Simulation summary

Formula  Symmetry  Case  Functional  Remark  Surface energy [J m⁻²]
Rb3HCl2(11-20) slab  #164  9.0 Å film  HSE06  -  0.22
Ca5ZnPb3  P63/mcm  (10-10) surface, 8.1 Å film  r2SCAN+SOC  doubtful: it includes the strain energy of another functional's geometry  0.75